DFT results

We ran r2SCAN-D4/SMD//B3LYP-D4 on aqueous-phase rupture of the Sn–O linkage by H3PO4 in a tin-oxo photoresist modeled as the cluster Sn(CH3)(OH)2-OSn(OH)2CH3 (3 extra explicit H2O, [etchant] = 1 M, incoming ligand coordinates to the metal first) (remark: this method missed its lab check; includes the metal's uptake of water; the metal may hold too few waters; forms with a further bridge, which can be much lower, were left out) and found that its Gibbs energy of the reactant complex relative to the separated reactants (25 °C) is -30.8 kJ/mol, its Gibbs energy of the first intermediate relative to the separated reactants (with the bond whole and a new group other than water on the metal, 25 °C) is -32.2 kJ/mol, its Gibbs energy of the second transition state relative to the separated reactants (3 H transfers, 25 °C) is -31.4 kJ/mol, its Gibbs energy of the second intermediate relative to the separated reactants (with the bond whole and a new group other than water on the metal, 25 °C) is -47.9 kJ/mol and its Gibbs energy of the product complex relative to the separated reactants (25 °C) is -40.4 kJ/mol.
We ran optB88-vdW//rev-vdW-DF2 on N(CH3)2 transfer from adsorbed AlH(N(CH3)2) to the Al-terminated Al3Ti(110) surface (leaving adsorbed AlH) (remark: this method puts whole depositions too far uphill) and found that its reaction energy (each species adsorbed separately) is 0.30 eV.
We ran r2SCAN on r2SCAN+rVV10 geometries on the reaction Si-O + H2O → Si-OH + H-O of one molecule with one Si-O bond in Si2N2O in non-crystalline form (scission of a representative 1.64 Å bond, with 1 O and 3 N around the attacked silicon and 2 Si subtending 114° at the leaving oxygen) (remark: the same calculation in r2SCAN+rVV10 missed its lab check on reaction energies; a learned potential made the glass; other bonds change too; the attacked bond doesn't fully break) and found that its reaction energy (from the free gas and the empty glass, negative if favourable) is 1.49 eV.
When an O atom (bonded to 3 Ga; 3.93 Å from the defect) at interstitial H (charge -1; as a hydroxyl; nearest metals Zn at 2.5 Å, Ga at 2.5 Å, Ga at 2.6 Å, Ga at 2.8 Å and Ga at 3.2 Å) in a-In–Ga–Zn–O with cation ratio In:Ga:Zn = 2:3:1 is calculated with r2SCAN meta-GGA (remark: such values missed their lab check; a learned potential made the glass; metals trap two of the electrons, and in HSE06 such forms are almost never as stable as charge +1), the quadrupole coupling C_Q of ¹⁷O is 6.22 MHz and the field-gradient asymmetry η is 0.37.
We ran ωB97M-V//ωB97X-D3(BJ) on the gas-phase dissociation CuH⁻ → Cu + H⁻ (remark: not checked against measurements) and found that its dissociation energy at 0 K is 2.33 eV.
When w-AlN:Y with Y at 16.7% of cation sites ((0001)-oriented film at +3% biaxial strain, single Al40Y8N48 special quasirandom structure) is calculated with r2SCAN+rVV10, the effective coordination number of Al is 3.9, the mean bond length of Al is 1.932 Å, the effective coordination number of Y is 4.2, the mean bond length of Y is 2.246 Å, the effective coordination number of N is 3.7 and the mean bond length of N is 1.951 Å.
We ran r2SCAN meta-GGA on phosphorus hopping between interstitial positions in β-Si3N4 (space group P6_3/m) (path: the lowest for long-range travel along one line, charge +1) (remark: a rival form or path lies close; not checked against measurements) and found that its lowest principal value of the saddle's elastic dipole less the ground state's orientation average (positive if it expands the crystal) is -3.3 eV, its middle principal value of the saddle's elastic dipole less the ground state's orientation average (positive if it expands the crystal) is -2.2 eV and its highest principal value of the saddle's elastic dipole less the ground state's orientation average (positive if it expands the crystal) is 4.3 eV.
When the gas-phase dissociative ionization e⁻ + SnMeF3 → SnF3 + CH3⁺ + 2 e⁻ is calculated with CCSD(T)//ωB97X-D3(BJ) (remark: not checked against measurements), the thermochemical threshold energy at 0 K is 12.94 eV.
We ran RPBE//rev-vdW-DF2 on CH2CHCHCH* on Ru(10-11) (remark: the same calculation in rev-vdW-DF2 missed its lab check) and found that its formation energy (against CH4(g) and H2(g)) is 4.05 eV.
When the RuO4/amorphous SiO2 adsorption system, dried surface with strained, exposed silicon and 1.4 free OH per nm² (not dissociated, surface concentration 0.69E14 cm-2) is calculated with ωB97M-V//r2SCAN+rVV10 (remark: the same calculation in r2SCAN+rVV10 missed its lab check; one small patch, and a learned potential made the glass; the surface is metastable, as it has a lower form), the adsorption energy (negative if bound) is -0.71 eV.
When H_i in α-Al2O3 (spin magnetic moments of 0 and 1 μB in charge states +1 and 0, respectively) is calculated with DD-r2SCAN (remark: one charge is never the lowest (negative U); such values missed their lab check), the relaxation energy (charge +1, from the geometry of charge 0) is 4.56 eV.
We ran HSE06 hybrid DFT on oxygen vacancy in amorphous In–Ga–Zn–O (In:Ga:Zn = 2:1:2) (model 1 (161 atoms/cell), Fermi level at EC, reservoir ½O2) (remark: a learned potential made the glass; not checked against measurements) and found that its formation energy at the most stable site (charge +2) is 1.72 eV and its formation energy at the most stable site (charge 0) is 2.65 eV.